First-principles data

We ran r²SCAN+U on Bi2NiRhO6 (P21/c) and found that its formation energy from the elements is -1.22 eV atom⁻¹.
We ran DFT (r2SCAN) on Y2Cu2Al (P4/mbm) and found that its small-sphere absorption in water over the 400–700 nm range is 20 μm²/μm³ and its small-sphere absorption in water over the 700–1350 nm range is 5.8 μm²/μm³.
When Ti2TaB6 (P6/mmm, No. 191) is calculated with DFT (r2SCAN), the principal component of the electric field gradient at the titanium site is 1.66 ×10²¹ V/m², the quadrupole asymmetry parameter for titanium is 0.00, the Ti quadrupolar coupling constant CQ (absolute value) is 9.94 MHz, the highest Ti NQR frequency is 2.13 MHz, the principal component of the electric field gradient at the tantalum site is 11.2 ×10²¹ V/m² and the quadrupole asymmetry parameter for tantalum is 0.00.
We ran r²SCAN+SOC on Fe2Ni3Rh3 (Pmmm, No. 47) and found that its magneto-crystalline anisotropy energy density K_MCA is 0.90 MJ/m³, its magnetocrystalline anisotropy energy is 0.11 meV per magnetic atom, its anisotropy field is 1.8 T, its magnetic hardness parameter κ is 0.83, its upper limit of the energy product is 323 kJ/m³ and its spin-only magnetisation is 1.27 T.
When MnF3·3H2O (P2_1/c, No. 14) is calculated with r²SCAN+U+rVV10, the number of electrons in occupied 2p states per F atom is 5.6 and the barycentre of the filled part of the F 2p band referenced to the valence band edge Ev is -3.92 eV.
When TbMn6Ge6 (P6/mmm) is calculated with DFT (r2SCAN), the plasma frequency is 2.04 eV, the rms electron group velocity at EF is 3.16 ×10⁵ m/s, the figure of merit ρ0λ is 38.9 ×10⁻¹⁶ Ω m², the minimum unscreened plasma frequency is 1.24 eV, the maximum plasma frequency is 2.34 eV and the product of resistivity and electron mean free path along the most favourable axis is 30.2 ×10⁻¹⁶ Ω m².
When Ni2PdGe4 (R-3m, No. 166) is calculated with DFT (r2SCAN), the average Bader volume per Ni atom is 12.3 Å3, the average Bader volume per Pd atom is 18.1 Å3 and the average Bader volume per Ge atom is 15.9 Å3.
We ran DFT (r2SCAN) on Nb2W3Mo2 (C2/m, No. 12) and found that its lightness in the CIE L*a*b* color space is 80, its CIELAB a* is 2, its b* is 0.00 and its chroma C* is 2.
When Ti3Nb3Ge4 (Amm2, No. 38) is calculated with DFT (r2SCAN), the partial DOS of Ti 3d states at EF per eV and Ti atom is 0.54, the partial DOS of Nb 4d states at EF per eV and Nb atom is 0.49, the partial DOS of Ge 4s states at EF per eV and Ge atom is 0.007 and the partial DOS of Ge 4p states at EF per eV and Ge atom is 0.081.
When Rb2MnCl6 (Fm-3m) is calculated with hybrid DFT (HSE06), the calculated direct band gap is 2.06 eV.
We ran DFT (r2SCAN) on BaPt5Sn2 (Immm, No. 71) and found that its interband contribution to ε2 at 0.5 eV is 78, its interband contribution to ε2 at 0.75 eV is 46, its interband contribution to ε2 at 1 eV is 33, its interband contribution to ε2 at 1.25 eV is 27, its interband contribution to ε2 at 1.5 eV is 26 and its interband contribution to ε2 at 2 eV is 22.
We ran r²SCAN+rVV10 on C12H14N2O4SZn (P-1, No. 2) and found that its hull distance is 181 meV/atom, its cohesive energy (E_coh) is 4.78 eV atom⁻¹ and its density is 1.81 g/cm³.